Calculated properties

La2ZnTi2O8 [P-4m2], at 300 K / r2SCAN / 50% thermal conductivity accumulation frequency at 100 nm grain size 95 cm^-1 / 90% thermal conductivity accumulation frequency at 100 nm grain size 349 cm^-1
SrTb2S4 [Pnma], at 300 K / r2SCAN / frequency at which the normalised accumulated lattice thermal conductivity reaches 50% 42 cm^-1 / frequency at which the normalised accumulated lattice thermal conductivity reaches 90% 104 cm^-1